Formula & Space group & Functional & Result \\
\hline
Sr2Pd4ZnIn3 & P-4m2 & r2SCAN & ε″ (interband, 0.5 eV) 72; ε″ (interband, 0.75 eV) 37; ε″ (interband, 1 eV) 38; ε″ (interband, 1.25 eV) 26; ε″ (interband, 1.5 eV) 17; ε″ (interband, 2 eV) 9.8 \\
zirconium iridium silicide (Zr₃Ir₇Si₄) & C2/m & r2SCAN & partial DOS of Zr 4d states at EF per eV and Zr atom 0.53; partial DOS of Ir 5d states at EF per eV and Ir atom 0.35; partial DOS of Si 3p states at EF per eV and Si atom 0.16 \\
Cu2CdO4 & I41/a & r2SCAN & bulk modulus 149 GPa \\
intermetallic La₂Zn₂In & Cmmm & r2SCAN & 11 component of the elastic stiffness tensor in Voigt notation 94.6 GPa; 12 component of the elastic stiffness tensor in Voigt notation 38.9 GPa; 13 component of the elastic stiffness tensor in Voigt notation 50.9 GPa; 22 component of the elastic stiffness tensor in Voigt notation 66.6 GPa; 23 component of the elastic stiffness tensor in Voigt notation 38.2 GPa; 33 component of the elastic stiffness tensor in Voigt notation 62.2 GPa \\